DFT results

formula	symmetry	system	theory	remark	result
Ca3MgMo4O16	C2	-	MS2	doubtful: it includes the strain energy of another functional's geometry	energy of mixing from MgMoO4 and CaMoO4 in the P2/c structure 36.96 meV/atom
Sc2Rh4ZnGa	P4/mmm	Zn_{Rh}[0], 32-atom cell	r2SCAN	-	density of states within about 0.4 eV of the Fermi level 0.265 states/eV per atom